{"formula": "lanthanum scandium germanide (LaSc2Ge4)", "sg": "Immm, orthorhombic", "xc": "r2SCAN", "per-atom electron population of the occupied La(5d) states": 2.1, "barycentre of the filled part of the La 5d band referenced to the Fermi energy [eV]": -2.41, "per-atom electron population of the occupied La(4f) states": 0.2, "barycentre of the filled part of the La 4f band referenced to the Fermi energy [eV]": -1.48, "per-atom electron population of the occupied Sc(3d) states": 1.9, "barycentre of the filled part of the Sc 3d band referenced to the Fermi energy [eV]": -1.93}